When the second transition state in the aqueous cleavage of the Si-B bond of Si(OH)3-BH3⁻ (a cluster model of boron-doped silicon) by water (3 further explicit waters, in pure water, direct path with no adduct; at this point: 2 H transfers) is calculated with B3LYP-D4/C-PCM, the silicon–boron separation along the bond to the leaving group is 2.206 Å and the unsigned wavenumber of the imaginary mode is 896 cm⁻¹.